First-principles data

CsPbCuS2 (space group P2/c) was studied in r²SCAN+rVV10, where its hole mass 3° off the c-axis equals 0.84 m0, its hole effective mass along the b axis equals 0.92 m0 and its m_h at 3° to the (100) plane normal equals 34 m0.

Within r²SCAN+rVV10 shifted to the HSE06 gap, ZrHTeBr (space group R3m) is found to have a n_o(589 nm) of 3.66 and a n (E ∥ c, λ = 589 nm) of 3.00.

Within DFT-r2SCAN, Sc2Ni3Ga (space group P63/mmc) is found to have a R(450 nm) of 58 %, a R(550 nm) of 58 %, a R(633 nm) of 65 % and a R(650 nm) of 64 %.

C18H12Br2 (space group P21/c) was studied in r²SCAN+rVV10, where its rigidity modulus equals 5.0 GPa, its Young's modulus equals 13.4 GPa, its Poisson ratio equals 0.33, its crystal density equals 1.90 g/cm3, its bulk modulus B equals 13.1 GPa and its universal elastic anisotropy index equals 6.2.

Gd3Al4CmO12 (space group Pm) was studied in DFT-HSE06, where its calculated bandgap equals 6.26 eV.

Within DFT-r2SCAN, Pd3PtIn4 (space group R-3m) is found to have a volume-normalized absorption cross section of a small nanosphere in water (400–700 nm) of 28 μm²/μm³ and a volume-normalized absorption cross section of a small nanosphere in water (700–1350 nm) of 3.9 μm²/μm³.

Y2Rh5GeB2 (space group P4/mbm) was studied in DFT-r2SCAN, where its Y 4d orbital occupancy per atom equals 2.0, its occupied Y 4d band centre relative to E_F equals -3.45 eV, its Rh 4d orbital occupancy per atom equals 8.3, its occupied Rh 4d band centre relative to E_F equals -3.12 eV, its Ge 4s orbital occupancy per atom equals 1.4 and its occupied Ge 4s band centre relative to E_F equals -9.52 eV.

Within DFT-r2SCAN, ZrTi2Ru (space group Immm) is found to have a heat of formation of -0.39 eV atom⁻¹.

Na2ScTiS4 (space group P2/m) was studied in DFT-r2SCAN, where its n-type DOS effective mass equals 1.1 m0, its 300 K effective density of conduction-band states N_C equals 2.9e+19 cm^-3, its gap to the next-higher conduction band in the same spin channel equals 0.29 eV, its effective hole mass equals 2.6 m0, its hole density-of-states effective mass equals 4.9 m0 and its effective density of states for holes at T = 300 K equals 2.7e+20 cm^-3.

Within r²SCAN+U, AlCrSnO6 (space group P42nm) is found to have a stiffness matrix element C11 of 296 GPa, a stiffness matrix element C12 of 190 GPa, a stiffness matrix element C13 of 149 GPa, a stiffness matrix element C33 of 450 GPa, a stiffness matrix element C44 of 124 GPa and a stiffness matrix element C66 of 211 GPa.

La2InSn5 (space group Pbam) was studied in DFT-r2SCAN, where its bare plasma frequency ω_pl equals 5.12 eV, its rms electron group velocity at E_F equals 7.52 ×10⁵ m/s, its ρ·λ equals 15.3 ×10⁻¹⁶ Ω m², its smallest intraband plasma frequency equals 5.08 eV, its ħω_p (max) equals 5.17 eV and its best-axis ρλ equals 15.1 ×10⁻¹⁶ Ω m².

FeCuP (space group P4/nmm) was studied in DFT-r2SCAN (remark: With all its spins parallel, the crystal lies 22 meV per spin above this order in r2SCAN, which is far less than in the model. So its spins don't follow the model, and none of these values can be relied on), where its θ_CW equals -693 K.

Within r²SCAN+U, LuCuB5O10 (space group Ibam) is found to have an average Bader charge of Lu of 2.32 e, an average Bader charge of Cu of 1.29 e, an average Bader charge of B of 2.44 e and an average Bader charge of O of -1.58 e.

Within r²SCAN+rVV10, Tl2PbNpS4 (space group P2/m) is found to have a calculated minimum direct energy gap of 0.75 eV and a bandgap calculated with spin–orbit coupling (SOC) of 0.45 eV.

Within DFT-r2SCAN, Ce4RuPt3 (space group Pmm2) is found to have a ρλ product along the least favorable axis of 21.4 ×10⁻¹⁶ Ω m² and a current spin polarization of -43 %.

Within DFT-r2SCAN, SrRhSb (space group Pnma) is found to have a calculated bandgap of 0.00 eV.

Within DFT-r2SCAN, EuPt4Ag (space group F-43m) is found to have a distance between nearest platinum atoms of 2.67 Å, a closest Pt–Ag contact distance of 3.14 Å and a closest Eu–Pt contact distance of 3.15 Å.

Within DFT-r2SCAN, Ba2Pd3Cu (space group R-3m) is found to have a bulk modulus B_0 of 73 GPa.

Within r²SCAN+U shifted to the HSE06 gap, Mg3Mn2O8 (space group Cmce) is found to have a long-wavelength limit of the optical refractive index n_∞ of 2.09, an optical dielectric constant of 4.38, a refractive index at a wavelength of 589 nm of 2.20, a Δn (long-wavelength limit) of 0.064, an optical anisotropy Δn (589 nm) of 0.079 and an energy at which direct absorption first reaches 1 per micrometre of 2.92 eV.

Within r²SCAN+rVV10, Ag2CuTeSe4 (space group I-4) is found to have a ρλ product along the least favorable axis of 65.1 ×10⁻¹⁶ Ω m².

Within r²SCAN+rVV10, KIn2UBr8 (space group P2/m) is found to have a heat of formation of -1.26 eV atom⁻¹.

Within r²SCAN+rVV10, Rb3Ce2ThSe6 (space group C2/m) is found to have an average QTAIM atomic volume of Rb of 28.7 Å3, an average QTAIM atomic volume of Ce of 22.4 Å3, an average QTAIM atomic volume of Th of 22.9 Å3 and an average QTAIM atomic volume of Se of 39.5 Å3.

Ni2Bi3Te (space group C2/m) was studied in DFT-r2SCAN, where its bare plasma frequency ω_pl equals 3.25 eV, its rms electron group velocity at E_F equals 5.03 ×10⁵ m/s, its ρ·λ equals 25.2 ×10⁻¹⁶ Ω m², its smallest intraband plasma frequency equals 2.24 eV, its ħω_p (max) equals 4.52 eV and its best-axis ρλ equals 14.0 ×10⁻¹⁶ Ω m².

Within DFT-r2SCAN, Zr6RhTe2 (space group P-62m) is found to have a Zr 4d orbital occupancy per atom of 3.2, an occupied Zr 4d band centre relative to E_F of -1.92 eV, a Rh 4d orbital occupancy per atom of 8.2, an occupied Rh 4d band centre relative to E_F of -3.30 eV, a Te 5s orbital occupancy per atom of 1.6 and an occupied Te 5s band centre relative to E_F of -13.17 eV.